bare Co(0001) slab, reaction C6H17N2Si* → CH2* + C5H15N2Si* at a full inhibitor layer of bis(dimethylamino)dimethylsilane (bound by SiMe2(NMe2)2 → SiC6H17N2* + ½ H2; 0.7 per nm²), supercell area of 1.47 nm² by transition-state theory on r2SCAN+rVV10 (remark: this method missed its lab check on layers' densities and losses; with estimated vibrations) -> forward Arrhenius activation energy at 250 °C 0.24 eV, forward log10 A (A in s⁻¹, 250 °C) 12.9, decadic logarithm of the rate constant for the forward step in s⁻¹ at 250 °C 10.6, log₁₀ of the forward reaction rate per surface site (s⁻¹) at 250 °C, back reaction ignored 10.6